Computed values

| crystal | symmetry | system | theory | remark | result |
|---|---|---|---|---|---|
| tetragonal Y2O2Te (yttrium oxytelluride) | I4/mmm, no. 139 | zirconium incorporated on the yttrium sublattice | r2SCAN with HSE06 band edges | further charges may be stable | donor level (+/0) above Ev 1.37 eV; donor level (+/0) below Ec 0.28 eV |
| orthorhombic Ba2GaInO5 | Imma, no. 74 | potassium incorporated on the barium sublattice | r2SCAN with HSE06 band edges | further charges may be stable | acceptor level (0/-) above Ev 0.32 eV; acceptor level (0/-) below Ec 2.59 eV |
| 4H-SiC | P63mc | F on C's site next to vanadium (V, which isn't a vacancy) on Si's site | r2SCAN | - | triple donor level (3+/2+) above Ev 0.14 eV; transition level (2+/0) above Ev 1.12 eV; acceptor level (0/-) above Ev 2.23 eV |
| orthorhombic Ba3CaSi2 | Ibam, no. 72 | calcium self-interstitial | r2SCAN with HSE06 band edges | further charges may be stable | double donor level (2+/+) above Ev 0.33 eV; double donor level (2+/+) below Ec 0.01 eV; donor level (+/0) above Ev 0.34 eV; donor level (+/0) below Ec 0.00 eV |